Calculated properties

[TASK] B₃PAsSb (P3m1, No. 156), +0.8% [0001] uniaxial strain: computed band gap = 0.75 eV
[DFT (PBEsol)] Sc₃MgIn₂ (P4/mmm, No. 123): lowest optical phonon at the zone centre (negative if imaginary) = 80.95 cm⁻¹, resistivity from phonons at 300 K (in the basal plane) = 28.28 μΩ cm, resistivity from phonons at 300 K (along c) = 60.38 μΩ cm, electron-phonon coupling constant λ = 0.174, electrons' mean free path at 300 K = 7.131 nm
[hybrid DFT (HSE06)] indium phosphide (InP) (P6₃/mmc, No. 194): computed band gap = 0.00 eV; vs observed: InP (zinc blende, F-43m): band gap = 1.34 eV (300 K)
[PBEsol+U] Na₆S₂Se (I4/mmm, No. 139) (remark: without LO-TO splitting): highest zone-center phonon frequency = 256 cm-1
[PET-OMAD-S+D3(BJ) (machine-learned potential)] ordered Ba₀.₂₅Sr₀.₅Ca₀.₂₅Te (P2/m, No. 10): bulk modulus = 39 GPa
[DFT (PBEsol)] AgAuAlAsS4 (P1) (remark: doubtful): mean electronic relative permittivity = 9.810, long-wavelength refractive index (mean over directions) = 3.132
[DFT-LDA] chalcopyrite ZnSiSb₂: formation energy = 0.06 eV/atom
[MACE-MPA-0 (machine-learned potential)] TaTi₂C (P6₃/mmc, No. 194) (remark: doubtful: the cell is unstable against strain in DFT): elastic constant C44 = 10.24 GPa, Poisson's ratio (Hill average) = 0.439, longitudinal speed of sound in a polycrystal = 5.012 km/s, transverse speed of sound in a polycrystal = 1.658 km/s, elastic Debye temperature = 232.6 K
[SevenNet-l3i5 (machine-learned potential)] scheelite-type LuVO4 (I41/a), at 5 GPa: lowest optical phonon at the zone centre (negative if imaginary) = 110.0 cm⁻¹
[optB88-vdW] ZnCd4SSe4 (Imm2): computed smallest direct gap = 0.563 eV
[DFT (r2SCAN)] ordered SrRhGe₀.₅Si₀.₅ (P4mm, No. 99): formation energy = -0.81 eV/atom
[PBEsol on HSE06 bands with spin–orbit coupling] chalcopyrite beryllium silicon nitride (I4̄2d, No. 122), (100)-plane biaxial strain: +0.75% (remark: doubtful): electron mobility at 300 K (mean over directions) = 1045 cm²/(V s), electron mobility at 300 K (in the strained plane, on average) = 1129 cm²/(V s)
[PET-OMAD-S (machine-learned potential)] BaAl₂SiSn (P3m1, No. 156): bulk modulus = 47 GPa
[vdW-DF3-opt2] LaMo₂Ge₂C (P4/mmm, No. 123): volume = 16.8 Å³/atom
[hybrid DFT (HSE06)] V₃W₂ (Fmmm, No. 69): density of states within about 0.4 eV of the Fermi level = 0.829 states/eV per atom
[rVV10] Cd₄Cl₃FAt₄ (I4̄2m, No. 121) (remark: doubtful: the gap is so narrow that the bands may be crossed or inverted): computed smallest direct gap = 0.425 eV